First-principles data

Task: estimate the r2SCAN+rVV10 result for MoS2 (6 layers, stacked AbA BcB CaC AbA BcB CaC) (registry given bottom first, anions in caps) (remark: not checked against measurements).
Answer: mean electrostatic potential at layer 5's atoms minus layer 4's (from the bottom) -56.5 mV, electron transfer upward from layer 4 to layer 5 1.76 ×10¹² cm⁻², mean electrostatic potential at layer 6's atoms minus layer 5's (from the bottom) -62.3 mV and electron transfer upward from layer 5 to layer 6 1.77 ×10¹² cm⁻²